{"compound": "Mg₂V₂O₇ (magnesium pyrovanadate)", "space_group": "C2/c", "system": "holes", "method": "HSE06 with spin–orbit coupling", "remark": "The holes are so heavy that they may hop rather than move in bands, which the calculation assumes", "Seebeck coefficient S at T = 600 K and doping concentration 1e+18 cm⁻³ [uV/K]": 819, "Seebeck coefficient S at T = 600 K and doping concentration 1e+19 cm⁻³ [uV/K]": 620, "Seebeck coefficient S at T = 600 K and doping concentration 1e+20 cm⁻³ [uV/K]": 422, "Seebeck coefficient S at T = 600 K and doping concentration 1e+21 cm⁻³ [uV/K]": 226}